DFT results

crystal, case, functional, remark, activation energy for molecular desorption from the Arrhenius equation at 250 °C [eV], log10 of the pre-exponential factor for molecular desorption in s⁻¹ at 250 °C, log10 of the first-order rate constant for molecular desorption in s⁻¹ at 150 °C, log10 of the first-order rate constant for molecular desorption in s⁻¹ at 250 °C, log10 of the first-order rate constant for molecular desorption in s⁻¹ at 350 °C
"methyl-terminated amorphous SiO2 with residual OH (2.8 Si-CH3 and 1.4 OH per nm²), a model of SiOCH", "bis(cyclopentadienyl)ruthenium adsorbed on a full inhibitor layer of bis(dimethylamino)dimethylsilane (bound by SiMe2(NMe2)2 + H* → SiC4H12N* + C2H7N; 0.7 per nm²), 1.45 nm² cell", transition-state theory on r2SCAN+rVV10, not checked against measurements; one patch of a glass that a learned potential made; the slab may have a lower form; with estimated vibrations, 0.51, 16.3, 10.2, 11.4, 12.2